Calculated properties

We ran PW91 on W and found that its density of states within about 0.4 eV of the Fermi level is 0.486 states/eV per atom. We ran PBEsol on a scandium substitutional on hafnium in MgCu2-type Mo<sub>2</sub>Hf (12.5% Sc doping) and found that its density of states within about 0.4 eV of the Fermi level is 0.618 states/eV per atom. When a neutral cobalt vacancy (14-fold site) in Co<sub>2</sub>Sr<sub>2</sub>O<sub>5</sub> [P4/mmm, no. 123] (supercell size: 36 atoms) is calculated with PBE (remark: doubtful), the density of states within about 0.4 eV of the Fermi level is 0.425 states/eV per atom and the spin polarisation near the Fermi level is -82.98 %. When a neutral zirconium vacancy in ZrCo<sub>2</sub>Si<sub>2</sub> [Fmmm, no. 69] (25-atom supercell, -1% in-plane biaxial strain, (110)-oriented in the ordered crystal's frame) is calculated with r2SCAN, the density of states within about 0.4 eV of the Fermi level is 0.482 states/eV per atom.